Crystal & Space group & System & Method & Remark & Result \\
\hline
Ni2ZnHgGa2 & Pmmm & 1 + 1 superlattice & r2SCAN meta-GGA & - & mean Hg–neighbor distance (10 nearest neighbors) 2.770 angstrom \\
Cs$_2$LaScCd$_2$S$_6$ & Amm2, orthorhombic & 2/2 SL & r2SCAN meta-GGA & - & median optical excitation energy 6.106 eV \\
Rh$_2$AlGa & Fm$\bar{3}$m, cubic & 1/1 SL & DFT (PBEsol) & - & formation energy from the elements -0.90 eV/atom \\
ReMoS$_2$SeTe & P3m1, trigonal & 1/1 SL & LAK & doubtful: it includes the strain energy of another functional's geometry & formation energy from the elements -0.38 eV/atom \\